Calculated properties

Compound, Space group, System, Method, Remark, Result
LiCaUF8, I-4, "neutral vacant F site (2-fold site), 33 atoms per supercell, pure elements as reference", DFT-PBEsol, -, defect formation enthalpy ΔHf 3.33 eV
α-elemental chromium, -, "(311) surface plane, 3.8-Å-thick slab", MS1, doubtful, average DOS within approximately ±0.2 eV of the Fermi level 0.751 states/eV per atom; spin polarization around the Fermi energy 0.38 %; largest single-site spin moment (m_max) 2.674 Bohr magnetons
TiNi2Si3, I4/mmm, -, DFT (r2SCAN), -, unit-cell parameter a 3.710 Å; c-axis length 23.17 Å; ρ 5.197 g/cm³; ⟨dNN⟩ 2.299 Å; minimum atomic pair distance r_min 2.169 Å
RhZn7, Fm-3m, "neutral C interstitial, cell size N_atoms = 32", DFT-PBEsol, -, average DOS within approximately ±0.4 eV of the Fermi level 0.299 states/eV per atom
PbSnSe2, R-3m, "(11-20) surface, 4.3 Å film", HISS, -, electron affinity (EA) 3.28 eV
portlandite (CaH2O2), -, "neutral interstitial O, cell size N_atoms = 45", HSE06+D3(BJ), -, calculated largest gap near EF 5.715 eV; calculated ε(lowest unoccupied) − ε(highest occupied) 5.715 eV
TaNb8, I4/mmm, "(100) surface, 19.6 Å film", DFT-PBEsol, -, average DOS within approximately ±0.2 eV of the Fermi level 1.258 states/eV per atom
LuFe4Ge2, -, "(100)-oriented film, about 10 Å thick, with lead in place of the outermost germanium", DFT-PBEsol, -, average DOS within approximately ±0.2 eV of the Fermi level 0.807 states/eV per atom; spin polarization around the Fermi energy -8.69 %; largest single-site spin moment (m_max) 2.163 Bohr magnetons
BaSrLaO3, C2/c, -, DFT (r2SCAN), -, volume per atom 18.3 A^3/atom
MnAu2Ga, Pmmm, "neutral vacant Au site (site 2 of 2), 32 atoms per supercell, pure elements as reference", DFT (r2SCAN), -, defect formation enthalpy ΔHf 0.19 eV
Cu2HgSiSe2Te2, Fmm2, -, AM05, -, volume per atom 25.5 A^3/atom
Ba2SrGa, P4/mmm, "(110) surface plane, 14.5-Å-thick slab", PET-OMAD-S (machine-learned potential), -, specific surface energy 0.32 J m-2
SrLaAuGe, F-43m, -, r2SCAN+SOC, doubtful: it includes the strain energy of another functional's geometry, formation energy per atom -0.81 eV per atom
K2CoSnO4, I-4, "neutral Sn vacancy, 32-atom cell", DFT-PBEsol, doubtful: two programs disagree under PBEsol, average DOS within approximately ±0.4 eV of the Fermi level 0.314 states/eV per atom; spin polarization around the Fermi energy -76.16 %
NbW3, Fm-3m, -, WC, -, calculated energy band gap 0.00 eV
Ba2Al3GaO8, P3, -, WC, -, effective mass of electrons 0.42 m_0
Ti3MoRh2, P4/mmm, "(110) surface, 8.8 Å film", SevenNet-0 (machine-learned potential), -, specific surface energy 1.56 J m-2
Rh2Ge, -, "(100)-oriented film, ~11 Å thick", DFT (r2SCAN), -, electron work function 4.56 eV
baddeleyite titanium(IV) oxide, -, "Mg substitutional on Ti, sublattice concentration 1/8", r2SCAN+D3(BJ), -, net magnetic moment of the simulation cell (spin only) 1.984 Bohr magnetons; largest single-site spin moment (m_max) 0.703 Bohr magnetons
BaVRuO6, P312, "(11-20) surface plane, 5.1-Å-thick slab", DFT (r2SCAN), not the ground state, specific surface energy 0.35 J m-2
YCuPb, -, "(10-10)-oriented film, about 8 Å thick, with gold in place of the outermost copper", DFT-PBEsol, doubtful, average DOS within approximately ±0.2 eV of the Fermi level 0.598 states/eV per atom
KSnH, Ama2, "(100) surface plane, 14.0-Å-thick slab", hybrid DFT (HSE06), -, calculated energy band gap 0.33 eV
Ca2Ni, Cmcm, "(001) surface plane, 7.9-Å-thick slab", HISS, -, calculated energy band gap 0.00 eV
Sc2Zn3Si, Fmmm, -, vdW-DF-C09, -, volume per atom 16.3 A^3/atom